Sc4RuAg3 in P4/mmm
functional: HSE06 hybrid DFT
density of states within about 0.4 eV of the Fermi energy: 0.539 states/eV per atom

CrMnFeNi5 in Immm
functional: GGA-PBEsol
remark: doubtful
density of states within about 0.4 eV of the Fermi energy: 0.892 states/eV per atom
spin polarization near the Fermi level: -26.68 %
arithmetic mean of the Voigt and Reuss shear moduli: 110.7 GPa
E_Hill: 281.8 GPa
largest normal-mode wavenumber at the simulation cell's Brillouin-zone center: 309.8 1/cm
largest single-site spin moment (m_max): 2.853 Bohr magnetons

CaLaFe2O6 in R32, neutral La-on-Ca antisite, 40-atom cell
functional: GGA-PBEsol
density of states within about 0.4 eV of the Fermi energy: 0.441 states/eV per atom
spin polarization near the Fermi level: -59.75 %
net spin magnetisation per cell: 24.8 Bohr magnetons
largest single-site spin moment (m_max): 2.569 Bohr magnetons

fluorite-type PtAl2 in Fm-3m, Zn substituting for Pt, 12.5% Zn
functional: GGA-PBEsol
density of states within about 0.4 eV of the Fermi energy: 0.370 states/eV per atom

Ru2Al3 in I4/mmm, Ge substituting for Ru, 1 in 10
functional: HSE06 hybrid DFT
density of states within about 0.4 eV of the Fermi energy: 0.234 states/eV per atom

Ag2AuIn2Sb2 in P-1
functional: vdW-DF-C09
density of states within about 0.4 eV of the Fermi energy: 0.350 states/eV per atom

Zr3PdNi3As4 in Pm, neutral As vacancy (next to 2 Ni, 2 Pd and 3 Zr), simulation box of 33 atoms
functional: r2SCAN meta-GGA
density of states within about 0.4 eV of the Fermi energy: 0.444 states/eV per atom

Ag2Cu2O3 in Fddd, substitutional P impurity at the O site (next to 4 Cu), on 1 of 12 sublattice sites
functional: r2SCAN meta-GGA
density of states within about 0.4 eV of the Fermi energy: 0.187 states/eV per atom
spin polarization near the Fermi level: -37.54 %
net spin magnetisation per cell: 3 Bohr magnetons
largest single-site spin moment (m_max): 0.553 Bohr magnetons

Co4PtNi3 in R3m, substitutional Mn impurity at the Co site (site 2 of 4), 6.25% Mn-doped
functional: r2SCAN meta-GGA
density of states within about 0.4 eV of the Fermi energy: 0.973 states/eV per atom
spin polarization near the Fermi level: -70.22 %
net spin magnetisation per cell: 40.68 Bohr magnetons
largest single-site spin moment (m_max): 3.515 Bohr magnetons

YCoAl5 in P4/mmm
functional: GGA-PBEsol
density of states within about 0.4 eV of the Fermi energy: 0.314 states/eV per atom

YZn12 in C2/m, substitutional Au impurity at the Zn site (site 3 of 3), on 1 of 24 sublattice sites
functional: GGA-PBEsol
density of states within about 0.4 eV of the Fermi energy: 0.235 states/eV per atom

CaF2-type cobalt disilicide, substitutional Ga impurity at the Co site, on 1 of 8 sublattice sites
functional: HSE06 hybrid DFT
density of states within about 0.4 eV of the Fermi energy: 0.174 states/eV per atom

NbTa8 in I4/mmm
functional: r2SCAN+D3(BJ)
density of states within about 0.4 eV of the Fermi energy: 1.275 states/eV per atom

hexagonal zirconium monophosphide in P6_3/mmc, substitutional Sb impurity at the P site (site 1 of 2), on 1 of 16 sublattice sites
functional: r2SCAN meta-GGA
density of states within about 0.4 eV of the Fermi energy: 0.330 states/eV per atom

CaZn2Al2 in P4/nmm, Sn substituting for Zn (5-fold site), 25% Sn
functional: rMS-RPBEl
density of states within about 0.4 eV of the Fermi energy: 0.289 states/eV per atom

Zr5C4N in C2/m
functional: r2SCAN+SOC
density of states within about 0.4 eV of the Fermi energy: 0.161 states/eV per atom

Hf4TaNb3N8 in Pm, Zr substituting for Hf (site 3 of 4), 1 in 8
functional: r2SCAN meta-GGA
density of states within about 0.4 eV of the Fermi energy: 0.254 states/eV per atom

Mn2Fe4PdNi5 in P2/m, neutral Mn on the Ni site (next to 4 Fe, 4 Mn, 2 Ni and 2 Pd), simulation box of 24 atoms
functional: HSE06 hybrid DFT
density of states within about 0.4 eV of the Fermi energy: 0.355 states/eV per atom
spin polarization near the Fermi level: -37.24 %
net spin magnetisation per cell: 49.66 Bohr magnetons
largest single-site spin moment (m_max): 3.915 Bohr magnetons

FePtPd6Ni8 in Cmmm
functional: HSE06 hybrid DFT
density of states within about 0.4 eV of the Fermi energy: 0.293 states/eV per atom
spin polarization near the Fermi level: -33.75 %
largest single-site spin moment (m_max): 3.554 Bohr magnetons

YB in R-3m
functional: SG4
density of states within about 0.4 eV of the Fermi energy: 0.732 states/eV per atom

PtCu6 in R-3
functional: r2SCAN+rVV10
density of states within about 0.4 eV of the Fermi energy: 0.306 states/eV per atom

LaPd7 in Fm-3m, neutral Pd on the La site, simulation box of 32 atoms
functional: r2SCAN meta-GGA
remark: doubtful
density of states within about 0.4 eV of the Fermi energy: 1.236 states/eV per atom

D019 MoIr3, substitutional Ti impurity at the Ir site, on 1 of 18 sublattice sites
functional: GGA-PBEsol
density of states within about 0.4 eV of the Fermi energy: 0.685 states/eV per atom

CsMnVCl6 in P312, neutral Cu interstitial, 27-atom cell
functional: HSE06 hybrid DFT
density of states within about 0.4 eV of the Fermi energy: 0.122 states/eV per atom
spin polarization near the Fermi level: 100 %
net spin magnetisation per cell: 22 Bohr magnetons
largest single-site spin moment (m_max): 4.597 Bohr magnetons